First-principles data

## ZrMoGe (Pnma), r2SCAN structure, axes b < a < c
DFT-HSE06 results
ballistic conductance per unit area across the (001) plane: 0.319 ×10¹⁵ S/m²
ballistic conductance per unit area across the (100) plane: 0.349 ×10¹⁵ S/m²
ballistic conductance per unit area across the (010) plane: 0.252 ×10¹⁵ S/m²
ballistic conductance per unit area across the (110) plane: 0.267 ×10¹⁵ S/m²
ballistic conductance per unit area across the (101) plane: 0.330 ×10¹⁵ S/m²
ballistic conductance per unit area across the (011) plane: 0.258 ×10¹⁵ S/m²

## scission of HCN* into CN* and H* on the (011) face of IrSi terminated by Si (axes b < a < c)
rev-vdW-DF2 results
carbon-hydrogen distance in the activated complex (bond being broken): 1.46 Å
modulus of the imaginary harmonic frequency of the transition structure on a rigid slab: 1113 cm-1
Q_ads^TS (Bader, net): -0.89 e
change in forward activation energy on including zero-point energy: -0.17 eV